| compound | case | theory | remark | result |
|---|---|---|---|---|
| gaseous Ru(CO)3(N2) | name: tricarbonyl(dinitrogen)ruthenium | binary-encounter-Bethe (BEB) theory on Hartree-Fock orbitals with an ωB97M-V threshold | not checked against measurements; Hartree-Fock's electronic state may differ from DFT's | total electron-impact ionization cross section at 50 eV 13.8 Å²; total electron-impact ionization cross section at 70 eV 15.4 Å²; total electron-impact ionization cross section at 100 eV 15.7 Å²; total electron-impact ionization cross section at 200 eV 13.4 Å²; total electron-impact ionization cross section at 500 eV 8.35 Å²; total electron-impact ionization cross section at 1000 eV 5.19 Å² |
| GaMe3 adsorbed on bare monoclinic HfO2(-111) | coverage 0.76 per nm², intact | ωB97M-V//r2SCAN+rVV10 | not checked against measurements | adsorption energy (negative if bound) -1.62 eV |